Sr5Ta4O15 (No. 165) by r2SCAN shifted to the HSE06 gap -> static refractive index n(0) 2.02, clamped-ion dielectric permittivity ε(∞) 4.07, n(589 nm) 2.06, static electronic birefringence 0.089, refractive-index anisotropy at 589 nm 0.095, Abbe number 35
C16H20MnN2O18 (No. 2) by r2SCAN+U+rVV10 shifted to the HSE06 gap -> static refractive index n(0) 1.74, clamped-ion dielectric permittivity ε(∞) 3.03, n(589 nm) 1.87, static electronic birefringence 0.313, refractive-index anisotropy at 589 nm 0.514, direct optical absorption onset E_onset at 1 μm⁻¹ 2.07 eV
SrPuF5 (No. 15) by r2SCAN shifted to the HSE06 gap -> static refractive index n(0) 1.57, clamped-ion dielectric permittivity ε(∞) 2.46, n(589 nm) 1.58, static electronic birefringence 0.008, refractive-index anisotropy at 589 nm 0.011, Abbe number 57
rubidium neodymium tetraphosphate (No. 14) by r2SCAN shifted to the HSE06 gap -> static refractive index n(0) 1.60, clamped-ion dielectric permittivity ε(∞) 2.57, n(589 nm) 1.61, static electronic birefringence 0.010, refractive-index anisotropy at 589 nm 0.011, Abbe number 78
Cs2Cu3HfF12 (No. 166) by r2SCAN shifted to the HSE06 gap -> static refractive index n(0) 1.48, clamped-ion dielectric permittivity ε(∞) 2.18, n(589 nm) 1.49, static electronic birefringence 0.072, refractive-index anisotropy at 589 nm 0.080, Abbe number 65
RbScGeSe3 (P21/m) by r2SCAN+rVV10 shifted to the HSE06 gap -> static refractive index n(0) 2.73, clamped-ion dielectric permittivity ε(∞) 7.46, n(589 nm) 3.41, static electronic birefringence 0.561, refractive-index anisotropy at 589 nm 1.773, direct optical absorption onset E_onset at 1 μm⁻¹ 1.67 eV
Cs3PCl7 (No. 127) by r2SCAN+rVV10 shifted to the HSE06 gap -> static refractive index n(0) 1.89, clamped-ion dielectric permittivity ε(∞) 3.57, n(589 nm) 1.90, static electronic birefringence 0.121, refractive-index anisotropy at 589 nm 0.065, direct optical absorption onset E_onset at 1 μm⁻¹ 1.06 eV
GeS2F12 (No. 58) by r2SCAN+rVV10 shifted to the HSE06 gap -> static refractive index n(0) 1.48, clamped-ion dielectric permittivity ε(∞) 2.19, n(589 nm) 1.49, static electronic birefringence 0.046, refractive-index anisotropy at 589 nm 0.049, Abbe number 57
PbCuScS3 (No. 63) by r2SCAN shifted to the HSE06 gap+SOC -> static refractive index n(0) 3.08, clamped-ion dielectric permittivity ε(∞) 9.50, n(589 nm) 3.58, static electronic birefringence 0.067, refractive-index anisotropy at 589 nm 0.098, direct optical absorption onset E_onset at 1 μm⁻¹ 2.37 eV
NaLi6BiO6 (No. 166) by r2SCAN shifted to the HSE06 gap -> static refractive index n(0) 1.83, clamped-ion dielectric permittivity ε(∞) 3.33, n(589 nm) 1.88, static electronic birefringence 0.024, refractive-index anisotropy at 589 nm 0.018, Abbe number 19
AgIrF5 (No. 15) by r2SCAN shifted to the HSE06 gap -> static refractive index n(0) 1.89, clamped-ion dielectric permittivity ε(∞) 3.57, n(589 nm) 2.15, static electronic birefringence 0.264, refractive-index anisotropy at 589 nm 0.573, direct optical absorption onset E_onset at 1 μm⁻¹ 2.24 eV
C14H19NO2 (P21) by r2SCAN+rVV10 shifted to the HSE06 gap -> static refractive index n(0) 1.69, clamped-ion dielectric permittivity ε(∞) 2.85, n(589 nm) 1.72, static electronic birefringence 0.228, refractive-index anisotropy at 589 nm 0.260, Abbe number 26
C16H20N2O (No. 5) by r2SCAN+rVV10 shifted to the HSE06 gap -> static refractive index n(0) 1.68, clamped-ion dielectric permittivity ε(∞) 2.83, n(589 nm) 1.71, static electronic birefringence 0.011, refractive-index anisotropy at 589 nm 0.012, Abbe number 31
LiSr2TcH6 (No. 164) by r2SCAN shifted to the HSE06 gap -> static refractive index n(0) 2.17, clamped-ion dielectric permittivity ε(∞) 4.73, n(589 nm) 2.29, static electronic birefringence 0.080, refractive-index anisotropy at 589 nm 0.098, Abbe number 12
FrNaCdSe2 (I-4m2) by r2SCAN+rVV10 shifted to the HSE06 gap -> static refractive index n(0) 2.24, clamped-ion dielectric permittivity ε(∞) 5.01, n(589 nm) 2.48, static electronic birefringence 0.029, refractive-index anisotropy at 589 nm 0.060, direct optical absorption onset E_onset at 1 μm⁻¹ 2.20 eV
LiBiF4 (I41/a) by r2SCAN shifted to the HSE06 gap+SOC -> static refractive index n(0) 1.72, clamped-ion dielectric permittivity ε(∞) 2.95, n(589 nm) 1.75, static electronic birefringence 0.025, refractive-index anisotropy at 589 nm 0.025, Abbe number 35